With DFT-PBEsol, we obtain for BaGaAlSe<sub>4</sub> (space group P4/nbm) a bulk modulus of 30 GPa. With BLYP, we obtain for Cu<sub>2</sub>CdSnSe<sub>2</sub>S<sub>2</sub> (space group Fmm2) a bulk modulus of 47 GPa. Calculations on PtPdAgZn (space group Pmmm) with hybrid DFT (HSE06) yield a bulk modulus of 153 GPa. Calculations on VRuIr<sub>6</sub> (space group P4/mmm) with DFT-PBEsol yield a bulk modulus of 365 GPa. Calculations on TiRu<sub>3</sub>C (space group Pm-3m) with DFT-PBEsol yield a bulk modulus of 294 GPa. Calculations on Ti<sub>8</sub>FeRuPd<sub>2</sub> (space group I4/mmm) with MACE-MPA-0 (machine-learned potential) yield a bulk modulus of 166 GPa. Calculations on NiAu<sub>4</sub>Cu<sub>2</sub> (space group I4/mmm) with EAM (force field) yield a bulk modulus of 120 GPa. With DFT-PBEsol, we obtain for LiZnGe (space group F-43m) a bulk modulus of 50 GPa. With PET-OMAD-S (machine-learned potential), we obtain for rocksalt InN (space group Fm-3m) a bulk modulus of 172 GPa. In the lab, InN (Fm-3m) shows a bulk modulus of 163 GPa (rock-salt, high-pressure phase, zero-pressure value, energy-dispersive XRD). Calculations on KRhO<sub>2</sub> (space group Fd-3m) with PET-MAD-S 1.6 (machine-learned potential) yield a bulk modulus of 148 GPa. Calculations on TlMgRhI<sub>6</sub> (space group P312) with revPBE0 yield a bulk modulus of 12 GPa. With SOGGA, we obtain for Hg<sub>3</sub>NBr<sub>3</sub> (space group Pm) a bulk modulus of 30 GPa. With rev-vdW-DF2, we obtain for Te2As2Se (space group R-3m) a bulk modulus of 38 GPa. With DFT-PBEsol, we obtain for MgLa2FeS6 (space group R-3) a bulk modulus of 75 GPa. Calculations on Sr<sub>2</sub>AuP (space group Fm-3m) with DFT (LDA) yield a bulk modulus of 57 GPa. Calculations on Hf4TaW3Si4 (space group I-42m) with PET-OMat-S (machine-learned potential) yield a bulk modulus of 187 GPa.